HSE06 gives Re_Al in gallium aluminum nitride GaAl₇N₈ [Cm] (atomically ordered alloy, substitution at the 4b Wyckoff site, 4 neighbouring N atoms, average site–N distance 1.89 Å) a Re–N nearest-neighbour bond length for charge +1 of 1.90 angstrom, a displacement of Re from the lattice site in charge state +1 of 0.26 angstrom, a Re–N nearest-neighbour bond length for charge 0 of 1.98 angstrom, a displacement of Re from the lattice site in charge state 0 of 0.39 angstrom, a Re–N nearest-neighbour bond length for charge -1 of 2.08 angstrom and a displacement of Re from the lattice site in charge state -1 of 0.15 angstrom.